Computed values

r2SCAN predicts that Na2SiN2 (C2/m, #12) (remark: doubtful) has an ε_s of 8.
PBEsol gives Al3PAs2 (Imm2) an ε_s of 11.
PBEsol gives Na2LiTlI4 (Cmmm, #65) (-0.5% biaxial strain parallel to (010)) an ε_s of 12.
r2SCAN gives Sr2Hf3S8 (C2/m) (at 6 GPa) an ε_s of 16.